DFT results

* amorphous HfO2 with 6.7 OH per nm², reaction O-[C4H12NSi]* + Hf(OiPr)4 → O-Hf(OiPr)3* + [C4H12NSi]OiPr (Hf(OiPr)4 = tetraisopropoxohafnium) at a full inhibitor layer of bis(dimethylamino)dimethylsilane (bound by SiMe2(NMe2)2 + H* → SiC4H12N* + C2H7N; 1.7 per nm²), 1.19 nm² cell, gas at 10 Pa: transition-state theory on ωB97M-V//r²SCAN+rVV10 (remark: not checked against measurements; crowded by its periodic images; one patch of a glass that a learned potential made; with estimated vibrations) log10 of the net rate per site in s⁻¹ at 150 °C, ignoring competing reactions -13.3, log10 of the net rate per site in s⁻¹ at 250 °C, ignoring competing reactions -11.7, log10 of the net rate per site in s⁻¹ at 350 °C, ignoring competing reactions -10.5
* clean TiN (100) facet, MoO2Cl2 adsorbed on a full inhibitor layer of 1,2-ethanedithiol (bound by ethanedithiol → C2H5S2* + ½ H2; 3.4 per nm²), 1.78 nm² cell, gas at 10 Pa: transition-state theory on optB88-vdW//r²SCAN+rVV10 (remark: not checked against measurements; the inhibitors move aside, over an unknown barrier; the reference layer relaxed to a lower form; with estimated vibrations) base-10 logarithm of the equilibrium fractional coverage of the intact adsorbate at 400 °C, without reactions -0.9